First-principles data

Compound, Space group, System, Method, Remark, Result
YCu₄As₂ (1 0 0), No. 136, 7.3-Å-thick slab, r2SCAN, -, average DOS within approximately ±0.2 eV of the Fermi level 0.353 states/eV per atom
La₃Cu₂, No. 139, -, MACE-MPA-0 (machine-learned potential), -, V/N 27 Å³/atom
YCo2BGe, I4mm, "(100) surface, 7.4 Å film", HSE12, doubtful: it includes the strain energy of another functional's geometry, E_surf 2.2 J m-2
CaMn₂NAs, No. 63, "V(Ca)⁰ center, 30 atoms per supercell, pure elements as reference", HSE06, doubtful: it includes the strain energy of another functional's geometry, ΔE_f 5.3 eV
BaSrMg₂Si₂, No. 99, "V(Si)⁰ center (site 1 of 2), 24-atom simulation cell", HSE06, -, average DOS within approximately ±0.4 eV of the Fermi level 0.251 states/eV per atom
Mg₃Zn₄S₇, No. 8, "V(Zn)⁰ center (site 2 of 4), 42-atom simulation cell", mBEEF, -, computed largest gap near E_F 3.258 eV; computed highest occupied to lowest unoccupied eigenvalue gap 0.000 eV
InAlGaBP₄, No. 6, -, SevenNet-l3i5 (machine-learned potential), -, V/N 19 Å³/atom
Sc₅BiTe₄ (0 1 0), No. 71, 11.7-Å-thick slab, HSE06, -, vacuum work function 3.4 eV
Pt₄Cu₃, No. 139, -, TM, -, average DOS within approximately ±0.2 eV of the Fermi level 1.031 states/eV per atom
Ge, P42/mnm, "(001) surface, 10.0 Å film, hydrogen-capped", HSE06, -, valence band maximum below the vacuum level 5.4 eV
Na₃Sr₃La₃O₂F₁₆, No. 1, intermediate pair configuration, HISS, doubtful, computed largest gap near E_F 4.938 eV
SrRhBi (0 1 0), No. 11, 11.3-Å-thick slab, optB88-vdW, doubtful: it includes the strain energy of another functional's geometry, E_surf 1.0 J m-2
half-Heusler TiPtGe, F-43m, "V substituting for Ge, 25% V", LAK, "doubtful: the moment doesn't fit the electron count, so bands are partly filled on this k-mesh", computed largest gap near E_F 0.319 eV; computed highest occupied to lowest unoccupied eigenvalue gap 0.000 eV
Rb₂As₃, No. 69, "V(As)⁰ center (site 2 of 2), 30-atom supercell, As-rich conditions", MACE-MPA-0 (machine-learned potential), -, ΔE_f 0.0 eV
Ta₂WTiC₄, -, "(100) surface slab, ≈9-Å-thick layer", r2SCAN, doubtful, average DOS within approximately ±0.2 eV of the Fermi level 0.382 states/eV per atom
Zr4AgZn, P4/mmm, "(110) surface, 9.2 Å film", r²SCAN+D3(BJ)-ATM, -, E_surf 2.0 J m-2
In₄GaNAs₄ (1 0 0), No. 82, 13.6-Å-thick slab, HSE06, -, computed energy band gap 1.2 eV
L12 Ni₃Fe, -, "Nb(Fe) center, substitution level 1/8", r2SCAN, -, unit-cell edge length a 3.533 Å; average distance from the dopant site to its 12 nearest neighbors 2.540 Å; relative change in volume per atom 1.693 %
Be₂CdSe₃, No. 9, -, PBEsol, -, computed energy band gap 2.3 eV
Rh2Pt4In5Sn3, Pm, -, vdW-DF2, -, computed energy band gap 0.0 eV
Ga₂Al₂AsSb₃, No. 8, "Gaᵢ⁰ center, 48 atoms per supercell, pure elements as reference", PET-MAD-S 1.6 (machine-learned potential), -, ΔE_f 1.5 eV
TaW₂Mo₂, No. 166, -, r²SCAN-L, -, average DOS within approximately ±0.2 eV of the Fermi level 0.422 states/eV per atom
TiTaIr₂Co₄, No. 25, "Ta(Ti)⁰ center, 32 atoms per supercell, pure elements as reference", rev-vdW-DF2, doubtful: it includes the strain energy of another functional's geometry, ΔE_f 0.3 eV
Mg₂ZnSi, -, "(010) surface slab, thickness: approx. 8 Å, indexing: ordered cell, substitution: Cd for outermost Mg", AM05, -, vacuum work function 4.2 eV
CoNiCuAl2, P3m1, -, r²SCAN-L, -, average DOS within approximately ±0.2 eV of the Fermi level 0.564 states/eV per atom
Ca₂Pt₄Ga₃Al, No. 115, "V(Pt)⁰ center (site 2 of 3), 30-atom simulation cell", r²SCAN+SOC, -, average DOS within approximately ±0.4 eV of the Fermi level 0.425 states/eV per atom
Ti₅Nb₅Mo₂, No. 12, -, r2SCAN, -, unit-cell edge length a 9.710 Å; lattice parameter b 4.612 Å; lattice parameter c 9.830 Å
Ti5In2Bi, Fmmm, -, PBEsol, -, V/N 18 Å³/atom
CaSc2Pt3, P4/mmm, -, PBEsol, -, computed energy band gap 0.0 eV
GeSnSSe₃, No. 1, -, r²SCAN+rVV10, -, unit-cell edge length a 3.676 Å; lattice parameter b 6.366 Å; lattice parameter c 7.127 Å; theoretical density 5.300 g/cm³; average distance from each atom to its closest neighbor 2.545 Å; average bond length from Sn to its 6 closest atoms 2.661 Å
Hf3Pt2PdZnIn2, -, "(010) film, about 13 Å thick ({10-10} on the underlying hexagonal axes), with Al for the outermost In", PBEsol, -, computed energy band gap 0.0 eV
ScCu₂Al₃, No. 191, -, HSE06, -, average DOS within approximately ±0.4 eV of the Fermi level 0.238 states/eV per atom